Computed values

BaAg2ZrS4 (I222, no. 23)
functional: r2SCAN+rVV10
field gradient Vzz (Ag): -14.5 ×10²¹ V/m²
field gradient's asymmetry (Ag): 0.36
field gradient Vzz (Ba): -3.66 ×10²¹ V/m²
field gradient's asymmetry (Ba): 0.83
quadrupole coupling size (Ba): 20.9 MHz
highest NQR line (Ba): 11.6 MHz

Bi2CrO6 (Aea2, no. 41)
functional: r2SCAN
distance to the next valence band: 0.05 eV

In2SiTe (I-42d, no. 122)
functional: r2SCAN+rVV10
energy of formation: -0.14 eV/atom

Hf3RhIrCuAl3 (P-6)
functional: r2SCAN
unscreened plasma energy of free electrons: 3.42 eV
least unscreened plasma energy over polarisations: 1.39 eV
lowest plasmon: 17.29 eV
plasmonic quality −ε1/ε2 at 633 nm: 0.05
sunlight absorbed by an opaque piece: 41 %
daylight through a 10 nm film: 20 %

PbMn(PO4)2 (C2/m)
functional: r2SCAN+U
bulk modulus: 84 GPa

MgNi3B2 (P6422, no. 181)
functional: r2SCAN
volume: 9.8 Å³/atom

In2Sn2Bi (I4/mmm, no. 139)
functional: r2SCAN+rVV10
bulk modulus: 48 GPa

bismuth scandium oxide (BiScO3) (R-3, no. 148)
functional: r2SCAN
elastic constant (C15): 7.0 GPa